Calculated properties

Al₂SSe₂ (space group Cc), under biaxial strain of -2% in the (010) plane
functional: DFT (r2SCAN)
a-axis lattice constant: 11.42 angstrom
lattice constant b: 6.722 angstrom
length of lattice vector c: 7.214 angstrom
D_calc: 3.421 g/cm^3
mean nearest-neighbor separation: 2.274 angstrom
shortest bond length from Se to its first coordination sphere: 2.408 angstrom

Ba₃MoO₆ (space group C2/m)
functional: SevenNet-l3i5 (machine-learned potential)
lowest zone-center optical phonon frequency (negative if imaginary): 62.54 cm⁻¹

Ba₆Ca₂SrZn₃ (space group Cmm2), under biaxial strain of -1.5% in the (001) plane
functional: DFT (r2SCAN)
a-axis lattice constant: 5.601 angstrom
lattice constant b: 16.84 angstrom
length of lattice vector c: 11.02 angstrom
D_calc: 3.796 g/cm^3
mean nearest-neighbor separation: 3.459 angstrom
shortest bond length from Ca to its first coordination sphere: 3.169 angstrom

AgLiP₂ (space group C2/m)
functional: PET-MAD-S 1.6 (machine-learned potential)
G_Hill: 22.22 GPa
E_Hill: 55.73 GPa
VRH Poisson's ratio: 0.254
speed of sound (longitudinal, polycrystalline): 4.204 km s⁻¹
polycrystalline transverse sound velocity: 2.413 km s⁻¹
θ_D from elastic constants: 297.8 K

CuNb (space group P4/mmm)
functional: DFT (r2SCAN)
elastic stiffness coefficient c13: 136.7 GPa
elastic stiffness coefficient c33: 248.5 GPa
elastic stiffness coefficient c44: 105.9 GPa
VRH Poisson's ratio: 0.358
speed of sound (longitudinal, polycrystalline): 5.295 km s⁻¹
polycrystalline transverse sound velocity: 2.490 km s⁻¹

Hg₅Mg₂S₇ (space group R3m)
functional: DFT (r2SCAN)
remark: without LO-TO splitting
maximum zone-center phonon frequency (no LO-TO splitting): 376 cm⁻¹

NiTi₂W (space group P4/mmm)
functional: EAM (force field)
remark: doubtful: it relaxed to a cell whose proportions differ from the given one's by over 8%; without LO-TO splitting
maximum zone-center phonon frequency (no LO-TO splitting): 260 cm⁻¹

ordered PdAl₀.₅Ga₀.₅ (space group P4/mmm)
functional: DFT-PBEsol
electronic density of states near the Fermi level (within about 0.4 eV): 0.332 states/eV per atom
highest Gamma-point phonon wavenumber of the calculated cell: 271.9 cm⁻¹